## Ti(NH2)Br4 adsorbate on the N/Ti-terminated TiN(100) facet
rev-vdW-DF2 results
N-H bond length within the adsorbate: 1.02 Å

## Ta(HI)(NH) adsorbed on the nitrogen-terminated (10-11) face of epsilon-phase TaN
rev-vdW-DF2 results
N-H bond length within the adsorbate: 1.03 Å